Calculated properties

bare W(110), ordered monolayer of the phosphonic acid C6H6F9O3P (R-PO(OH)2 → RPO3H* + ½ H2, R = 1H,1H,2H,2H-perfluorohexyl), 2.36 molecules per nm², 1 per cell; r2SCAN+rVV10 on rev-vdW-DF2 geometries (remark: not checked against measurements); reaction energy per molecule relative to the uncoated surface and gas-phase molecules (negative = favorable) -3.05 eV; WF of the uncoated surface 4.99 eV
bare monoclinic HfO2(001), ordered monolayer of the phosphonic acid C2H7O3P (R-PO(OH)2 → RPO3H* + H*, R = ethyl, H* on a surface anion), 2.53 molecules per nm², 2 per cell; rev-vdW-DF2 (remark: not checked against measurements; protons moved, so the layer isn't quite the equation's product; includes a rearrangement of the surface); reaction energy per molecule relative to the uncoated surface and gas-phase molecules (negative = favorable) -3.92 eV; reaction energy per unit area relative to the uncoated surface and gas-phase molecules (negative = favorable) -9.9 eV/nm²
pristine (111) face of Cu2O, ordered monolayer of the thiol C12H23F3S (R-SH → RS* + H*, R = 12,12,12-trifluorododecyl, H* on a surface anion), Γ = 3.23 molecules nm⁻², 1/cell; rev-vdW-DF2 (remark: not checked against measurements; a non-stoichiometric surface may be more stable; includes a rearrangement of the surface); reaction energy per molecule relative to the uncoated surface and gas-phase molecules (negative = favorable) -2.66 eV; reaction energy per unit area relative to the uncoated surface and gas-phase molecules (negative = favorable) -8.6 eV/nm²
clean ruthenium (0001) surface, ordered monolayer of the carboxylic acid C7H6O2 (R-COOH → RCOO* + ½ H2, R = phenyl), Γ = 3.97 molecules nm⁻², 2/cell; optB88-vdW on rev-vdW-DF2 geometries (remark: not checked against measurements); reaction energy per molecule relative to the uncoated surface and gas-phase molecules (negative = favorable) -1.92 eV